1. CsI [P63/mmc, #194]: HSE06 lattice constant a 5.391 Å, lattice constant c 9.486 Å, density 3.614 g/cm³, mean distance to the nearest neighbour 3.913 Å [expt.: CsI (CsCl type, Pm-3m): density = 4.51 g/cm³]
2. LiVF6 [C2/m], +2.4% uniaxial strain along [001]: r2SCAN (remark: doubtful: two programs disagree under PBEsol) lattice constant a 9.063 Å, lattice constant b 5.316 Å, lattice constant c 5.284 Å, mean transverse strain -0.107 %
3. chalcopyrite AgGaSe2 [I-42d]: r2SCAN lattice constant a 6.009 Å, lattice constant c 11.01 Å, density 5.604 g/cm³, mean distance to the nearest neighbour 2.480 Å, shortest distance from Ag to another atom 2.650 Å [expt.: a = 5.985, c = 10.9 Å (chalcopyrite, 298 K), density = 5.7 g/cm³ (chalcopyrite, 298 K)]
4. MoSi2-type Au2Al [I4/mmm, #139]: r2SCAN lattice constant a 3.337 Å, density 14.23 g/cm³, mean distance to the nearest neighbour 2.732 Å
5. CoPt4Zn [P4/mmm, #123]: r2SCAN lattice constant a 2.751 Å, lattice constant c 11.30 Å, density 17.56 g/cm³, mean distance to the nearest neighbour 2.640 Å, mean distance from Zn to its 12 nearest neighbours 2.687 Å
6. K2HfCl2I4 [C2/m, #12], -2.4% [001] uniaxial strain: r2SCAN lattice constant a 12.98 Å, lattice constant b 8.213 Å, lattice constant c 7.935 Å, density 4.126 g/cm³, mean distance to the nearest neighbour 2.792 Å, shortest distance from Cl to its first shell of neighbours 2.429 Å
7. HfMoS3Te [P3m1, #156], external pressure of 2 GPa: r²SCAN+D3(BJ) lattice constant a 3.335 Å, lattice constant c 12.68 Å, density 6.775 g/cm³, mean distance to the nearest neighbour 2.524 Å, shortest distance from S to its first shell of neighbours 2.439 Å, longest distance from S to its first shell of neighbours 2.459 Å
8. In6PAs5 [C222]: r2SCAN lattice constant a 6.075 Å, lattice constant b 18.22 Å, lattice constant c 6.075 Å, density 5.406 g/cm³, mean distance to the nearest neighbour 2.613 Å, mean distance from As to its 4 nearest neighbours 2.641 Å
9. Na2CaHfTe4 [P2/m, #10], external pressure of 2 GPa: HSE06 lattice constant a 7.487 Å, lattice constant b 4.237 Å, lattice constant c 7.663 Å, density 5.564 g/cm³, mean distance to the nearest neighbour 2.980 Å, shortest distance from Hf to its first shell of neighbours 2.873 Å
10. PtNi3Ge2 [P4mm, #99]: PBEsol lattice constant a 3.557 Å, lattice constant c 6.068 Å, density 11.17 g/cm³, mean distance to the nearest neighbour 2.347 Å, mean distance from Ni to its 9 nearest neighbours 2.529 Å
11. In2AlN3 [I-4m2, #119]: r2SCAN lattice constant a 3.371 Å, lattice constant c 14.46 Å, density 6.036 g/cm³, mean distance to the nearest neighbour 2.039 Å, shortest distance from N to its first shell of neighbours 1.934 Å, longest distance from N to its first shell of neighbours 2.154 Å
12. ZrPtGe [F-43m, #216], external pressure of 4.5 GPa: r2SCAN lattice constant a 6.115 Å, density 10.42 g/cm³, mean distance to the nearest neighbour 2.648 Å, shortest distance from Zr to its first shell of neighbours 2.648 Å, longest distance from Zr to its first shell of neighbours 2.648 Å, change in volume -2.647 %
13. Ta3Al5 [Cmmm, #65]: r2SCAN lattice constant a 8.106 Å, lattice constant b 8.389 Å, lattice constant c 3.805 Å, density 8.698 g/cm³, mean distance to the nearest neighbour 2.760 Å
14. AgAuN4Te2 [P-1]: HSE06+D3 lattice constant a 4.052 Å, lattice constant b 6.487 Å, lattice constant c 8.671 Å, density 4.548 g/cm³, mean distance to the nearest neighbour 1.848 Å, shortest distance from Te to its first shell of neighbours 2.564 Å
15. ordered Sn0.5Ge1.5O3 [R3, #146], external pressure of 1 GPa: r²SCAN+rVV10 lattice constant a 5.023 Å, lattice constant c 18.94 Å, density 5.209 g/cm³, mean distance to the nearest neighbour 1.929 Å, shortest distance from Ge to its first shell of neighbours 1.900 Å, longest distance from Ge to its first shell of neighbours 1.974 Å
16. BeMg3S4 [I-42m, #121]: r2SCAN lattice constant a 5.483 Å, lattice constant c 10.84 Å, density 2.142 g/cm³, mean distance to the nearest neighbour 2.260 Å
17. RbAuC2 [P4/mmm, #123], -1.5% [001] uniaxial strain: r2SCAN lattice constant a 4.494 Å, lattice constant c 5.113 Å, density 4.928 g/cm³, mean distance to the nearest neighbour 1.910 Å, shortest distance from C to its first shell of neighbours 1.232 Å, longest distance from C to its first shell of neighbours 1.232 Å
18. CuSiAsS [R3m, #160]: r2SCAN lattice constant a 3.774 Å, lattice constant c 18.50 Å, density 4.335 g/cm³, mean distance to the nearest neighbour 2.219 Å
19. Ir5RhSi4 [C2/m, #12], (001) in-plane biaxial strain of +1.2%: r2SCAN lattice constant a 12.47 Å, lattice constant b 4.035 Å, lattice constant c 6.873 Å, density 13.67 g/cm³, mean distance to the nearest neighbour 2.415 Å, shortest distance from Ir to its first shell of neighbours 2.385 Å
20. MgCuP [P-62m]: r2SCAN lattice constant a 6.315 Å, lattice constant c 3.800 Å, density 4.511 g/cm³, mean distance to the nearest neighbour 2.479 Å
21. hexagonal CdSe, (0001) in-plane biaxial strain of -0.5%: PBEsol lattice constant a 4.274 Å, lattice constant c 7.044 Å, density 5.703 g/cm³, mean distance to the nearest neighbour 2.624 Å, shortest distance from Cd to its first shell of neighbours 2.624 Å, longest distance from Cd to its first shell of neighbours 2.631 Å [expt.: unstrained CdSe (P63mc): a = 6.05 Å; unstrained CdSe (hexagonal, P63mc): density = 5.67 g/cm³]
22. TlGaSSe [C2/m, #12], +3% [100] uniaxial strain: r²SCAN+rVV10 lattice constant a 11.05 Å, lattice constant b 3.892 Å, lattice constant c 9.657 Å, density 6.575 g/cm³, mean distance to the nearest neighbour 2.545 Å, shortest distance from Se to its first shell of neighbours 2.674 Å
23. In2O3 [C2/m, #12]: r2SCAN (remark: doubtful: two programs disagree under PBEsol) lattice constant a 12.12 Å
24. CdZn2SeTe2 [P2, #3]: HSE06 lattice constant a 4.177 Å, lattice constant b 9.756 Å, lattice constant c 4.319 Å, density 6.156 g/cm³, mean distance to the nearest neighbour 2.636 Å, β of the conventional cell 117.8 °